Ru(0001)-(2×2)-O surface (0.25 ML, hcp sites), reaction N2H4 → NHNH2* + H* (dissociative adsorption), 1.01 nm² cell; transition-state theory on r²SCAN+rVV10 (remark: this method missed its lab check on barriers); log10 k (s⁻¹) for barrier crossing from the adsorbed state, 100 °C 7.4; log10 k (s⁻¹) for barrier crossing from the adsorbed state, 200 °C 8.4; log10 k (s⁻¹) for barrier crossing from the adsorbed state, 300 °C 9.1; log10 k (s⁻¹) for barrier crossing from the adsorbed state, 400 °C 9.6
sublimation Al2(tBu)2(NEtMe)2Cl2(s) → Al2(tBu)2(NEtMe)2Cl2(g), molecular crystal, space group P-421c, 4 formula units per primitive cell; r²SCAN+rVV10//rev-vdW-DF2 (remark: the same calculation in rev-vdW-DF2 missed its lab check on differences between like compounds); electronic sublimation energy (no vibrational corrections) 125.6 kJ mol⁻¹; ΔH_sub(298 K) estimated as ΔE_static − 2RT 120.6 kJ mol⁻¹
HfO2:Co (Pca2₁, 3.12% cation-site substitution, 1.56% of O sites vacant for charge balance), stress-free, one quasi-random Hf31CoO63 cell, single domain, axis 1 the long one and 3 along the polarization as counted from fluorite; DFT (PBEsol) (remark: not checked against measurements); stiffness matrix element C11 367 GPa; stiffness matrix element C22 379 GPa; stiffness matrix element C33 380 GPa; stiffness matrix element C23 125 GPa; stiffness matrix element C13 113 GPa; stiffness matrix element C12 141 GPa
aqueous conversion of [TiO(H2PO4)(H2O)4]⁺ (distorted octahedral, singlet, ligand bound by 1 phosphoryl O, protonated at phosphoryl O ×2) to [TiO(H2PO4)(H2O)3]⁺ (square pyramidal, singlet, ligand bound by 1 phosphoryl O, protonated at phosphoryl O ×2), balanced by liquid water; ligand, in any protonation state: phosphate; LC-ωPBE-D3(BJ)/SMD//B3LYP-D4 with no outer waters (remark: not checked against measurements); Gibbs energy change under standard-state conditions at 25 °C 3.8 kJ mol⁻¹
bixbyite indium(III) oxide in Ia-3, point defect Ba_In, on the 8a site with 6 O neighbours at a mean 2.18 Å, in the growth that favours it most, with chemical potentials relative to the elements of -4.82 eV for Ba and -2.98 eV for In; r²SCAN with HSE06 band edges + a polaron self-interaction correction (remark: not converged with the cell's size; not checked against measurements); ΔE_f(q = 0) with the Fermi energy at the VBM 3.35 eV
two-atom system of uncharged Al and Sb in free space, lowest electronic state found, head-on collision, by centre-of-mass energy; scalar-relativistic MP2 (remark: not checked against measurements); distance of closest approach at 1 eV 1.907 Å; distance of closest approach at 3 eV 1.793 Å; distance of closest approach at 10 eV 1.578 Å; distance of closest approach at 30 eV 1.314 Å; distance of closest approach at 100 eV 1.019 Å; distance of closest approach at 300 eV 0.786 Å
the gas-phase dissociation Zn(GeH3)Cl⁻ → ZnCl⁻ + GeH3; ωB97M-V//ωB97X-D3(BJ) (remark: not checked against measurements); fragmentation energy at 0 K 1.49 eV
interstitial H in the near-interface region of the Al2O3/GaN(0001) system, 1.3 Å into the GaN from interface 1, the Ga face, (0001), of GaN against Al2O3, bonded to 1 N at charge +1, bonded to 1 Ga at charge -1; HSE06 hybrid DFT (remark: one site in one model; its depth differs with its charge); net spin magnetic moment in charge state -1 0.00 Bohr magnetons; nearest-neighbor distance of the H atom, to Ga, charge state -1 1.768 Å; IAO atomic charge of H for the defect in charge state -1 -0.20 e
BI2 adsorbed on the Mo(110) surface precovered with 23.2 × 10^14 B atoms/cm², 1.12 nm² cell; rev-vdW-DF2; sum of net atomic Bader charges over the adsorbate 0.02 e; change in surface work function after adsorption -0.59 eV; highest-frequency harmonic mode of the adsorbate 735 cm-1
titanium at the [1-10] tilt Σ11 (113) symmetric coincidence-site-lattice grain boundary in FCC Cu, one solute atom per 0.85 nm²; r2SCAN meta-GGA (remark: not checked against measurements); FS segregation energy with the solute in its most stable site on either fracture surface, substitutional site in bulk Cu as zero (negative = bound) -0.21 eV
hydroxylated m-HfO2(-111) (2.3 nm⁻² terminal OH, 2.3 nm⁻² bridging OH) with 0.8 nm⁻² adsorbed HCl, 1.31 nm² cell; rev-vdW-DF2//r²SCAN+rVV10; shift of the vacuum level from the unmodified surface, relative to the potential deep in the slab 0.23 eV
a-InGaO (In:Ga = 1:5), In atom (neighbours O at 2.06, 2.10, 2.18, 2.20, 2.28 and 2.41 Å; nearest metal Ga at 2.96 Å; 4.02 Å from the defect) at an O vacancy (charge +1; the missing O was bonded to 3 Ga; nearest metals Ga at 1.7 Å, Ga at 1.9 Å, Ga at 2.2 Å, Ga at 3.4 Å and Ga at 3.5 Å); HSE06 on r²SCAN geometries (remark: a learned potential made the glass; this form is never the stable one in HSE06); spin-up minus spin-down s-electron count in the atomic PAW sphere 0.002 electrons; p-orbital spin population in the atom's PAW sphere 0.002 electrons; atomic d spin population ρ_d within the PAW radius 0.001 electrons
NiAl (nickel monoaluminide) in Pm-3m, vacancy-assisted Na migration, on Ni's site, paired with a vacancy of Ni; RPBE on r²SCAN geometries (remark: the same calculation in r2SCAN missed its lab check; an upper bound); Q at fixed vacancy concentration 2.37 eV
reaction RuH(PF3)4* → RuH(PF3)3* + PF3* on Ru/Si-terminated CsCl-type RuSi(110); harmonic transition-state theory on r²SCAN+rVV10//rev-vdW-DF2 (remark: the same calculation in rev-vdW-DF2 missed its lab check on barriers; no saddle was found on the path); log10 k_fwd (s⁻¹) at 200 °C 10.9; log10 k_fwd (s⁻¹) at 300 °C 11.4; log10 k_fwd (s⁻¹) at 400 °C 11.8; log10 of the reverse rate constant in s⁻¹ at 300 °C, per site at unit coverages -10.8
F on O's site in amorphous In-Ga-Zn oxide (In:Ga:Zn = 4:1:1), at an O site originally bonded to Zn at 1.96 Å, In at 2.09 Å, In at 2.14 Å, In at 2.20 Å, Fermi level at the conduction band minimum, against ½F2 and ½O2; HSE06 hybrid DFT (remark: a learned potential made the glass; not checked against measurements; one site in one model; in a larger cell the conduction band may take its electrons); formation energy in charge state -1 1.61 eV
gaseous RhCp(thf), name: (cyclopentadienyl)(tetrahydrofuran)rhodium; B2GP-PLYP-D3(BJ)//ωB97X-D3(BJ) (remark: the singlet is spin-contaminated, so the true gap is probably about twice this); relative electronic energy of the singlet (triplet = 0) 0.26 eV